Ni2Ge in No. 194, Cd substituting for Ge, doped with 25% cadmium
functional: PBE
a-axis length: 4.104 Å
unit-cell edge length c: 5.115 Å
doped-site bond distance d_avg, averaged over the 11 nearest neighbours: 2.633 Å
change in average atomic volume: 4.298 %

Sn2S3Se in P3m1, N substituting for S (site 1 of 3), 1 in 12
functional: optB88-vdW
total spin moment ms of the cell: 0.976 μB
largest local magnetic moment (spin contribution): 0.647 μB

Cd3SSeTe in No. 44, (100) surface, 6.6 Å thick film
functional: PBEsol+D3(BJ)
electron affinity χ: 4.19 eV

Si8C7Ge in Pm, B substituting for C (site 7 of 7), 14.3% B
functional: LDA
remark: doubtful
density of states within about 0.4 eV of the Fermi energy: 0.050 states/eV per atom

YInSc4N6 in No. 65
functional: LDA
remark: doubtful: the gap is so narrow that the bands may be inverted
hole effective mass (harmonic mean over directions): 0.363 mₑ

Lu2CoAl8 in Cmmm, Nb substituting for Lu, 1 in 6
functional: PBEsol
density of states within about 0.4 eV of the Fermi energy: 0.334 states/eV per atom

La2Ti2O7 pyrochlore
functional: r2SCANh
computed maximum gap around the Fermi energy: 4.054 eV
computed occupied-unoccupied gap: 4.054 eV
lab value: La2Ti2O7 (P21): optical gap 4.0 eV

Ga3As2Sb in No. 119, (100) surface, 6.3 Å thick film
functional: MS2
remark: doubtful: the step to a band edge, which was taken from another method's bands, may not hold here
electron affinity χ: 4.70 eV